DFT results

tetragonal CaGeN (#129), uniaxial strain ∥ [001]: +1%
functional: GGA-PBEsol
density of states within about 0.2 eV of the Fermi energy: 0.173 states/eV per atom
E(ε) − E(0): 1.256 meV atom⁻¹
σ (uniaxial, tension positive): 2.543 GPa

rhombohedral GeC (germanium carbide) (#166), biaxial ε<sub>∥</sub> = +3%, (10-10) plane
functional: r²SCAN
strain perpendicular to the (10-10) plane: -0.710 %

hexagonal V<sub>2</sub>CGe (#194), pressure: 9 GPa
functional: r²SCAN
density of states within about 0.2 eV of the Fermi energy: 0.570 states/eV per atom

SnGeC2 (Cmmm)
functional: SevenNet-l3i5 (machine-learned potential)
alloy formation enthalpy from the P42/mnm parent compounds GeC and SnC: 43.40 meV atom⁻¹

tetragonal ordered CdSn<sub>0.5</sub>Si<sub>0.5</sub>Bi<sub>2</sub> (#82)
functional: HSE
formation energy: 0.1 eV per atom

Ti2SSeTe2 (P3m1), -3.6% biaxial strain in the (0001) plane, other dimensions held
functional: r2SCAN+rVV10
calculated band-gap energy: 0.0 eV

cubic NaSrAlH<sub>6</sub> (#216)
functional: GGA-PBEsol
formation energy: -0.3 eV per atom

monoclinic Cs<sub>2</sub>CaCd<sub>2</sub>Se<sub>4</sub> (#12), biaxial ε<sub>∥</sub> = -3%, (010) plane
functional: PET-OMAD-S (machine-learned potential)
mean atomic volume: 30 Å³ per atom